the dissociation of adsorbed SiH3 into adsorbed SiH2 and H on Ru(10-11) was studied in rev-vdW-DF2 (remark: not checked against measurements), where its reaction energy (each species adsorbed separately) equals -0.28 eV.
Within rev-vdW-DF2, the reaction HN(CH3)2* → N(CH3)2* + H* on Mo(321) (remark: not checked against measurements) is found to have a reaction energy (each species adsorbed separately) of -1.21 eV.